Simulation summary

At the vdW-DF2 level, Na₂ThCl₆ (P3̄1m) shows a bulk modulus of 14 GPa.